First-principles data

When Mg3MnTe4 (P-4m2, tetragonal) ((001) plane strained biaxially by +0.75%) is calculated with PBE, the largest single-site spin moment (m_max) is 4.175 μB, the energy relative to the unstrained structure is 0.383 meV/atom and the average in-plane stress (tensile positive) is 0.261 GPa.
When TaVCrC (P-3m1) is calculated with PET-OMat-S (machine-learned potential), the c11 is 236.2 GPa, the c12 is 261.1 GPa, the c13 is 126.3 GPa, the c33 is 309.7 GPa and the c44 is 2.82 GPa.
We ran PBEsol on InPb (R-3m, rhombohedral) and found that its θD from the mean sound velocity is 85.07 K.
When MnFe6Pt (Cmmm, orthorhombic) is calculated with PBEsol, the magnetic moment per atom is 2.11 μB per atom.
We ran r2SCAN+D3(BJ) on Ga2AlPAs2 (I-4m2, tetragonal) and found that its theoretical direct gap Eg,dir is 1.859 eV.
When TiCrRuN3 (P3m1, trigonal) (at 6 gigapascals) is calculated with PET-OMat-S (machine-learned potential), the mean atomic volume is 9.3 Å3/atom.
In experiments on PbS (rocksalt, Fm-3m) at ambient pressure, the smallest direct gap is 0.41 eV (300 K). We ran GW (G0W0@PBE) on galena (lead monosulfide) (Fm-3m, cubic) (at 3 gigapascals) and found that its theoretical direct gap Eg,dir is 0.543 eV.
We ran PBEsol+D3 on MgGa2GeN4 (Pmm2) (+2% biaxial strain in the (001) plane) and found that its mean atomic volume is 11.8 Å3/atom.
We ran SevenNet-l3i5 (machine-learned potential) on Mn3AlC (Pm-3m, cubic) and found that its formation energy from the elements is -0.27 eV per atom.
We ran PBE on SiSH2 (P4/mmm, tetragonal) and found that its formation energy from the elements is 0.18 eV per atom.
When Li2VO3 (Cc) (spins alternating (001) planes) is calculated with r2SCANh, the theoretical bandgap is 2.10 eV.
When Pt4GeSi3 (R3) (on the lattice of Ni4GeSi3) is calculated with PBEsol, the N(E) within ~0.2 eV of EF is 0.244 states/eV per atom.
We ran HSE06@PBE on NaLiTa2O6 (P4/mmm, tetragonal) and found that its theoretical bandgap is 4.12 eV.
When FeCoNi6 (P4/mmm, tetragonal) is calculated with SevenNet-l3i5 (machine-learned potential), the bulk modulus B is 202 GPa.
When SnSi5 (P3m1, trigonal) is calculated with PBE (remark: doubtful: the gap is so narrow that the bands may be inverted), the conduction-band effective mass is 0.29 m_e.
We ran PBE on AgAu5Sn2 (Pm, monoclinic) and found that its N(E) within ~0.2 eV of EF is 0.283 states/eV per atom.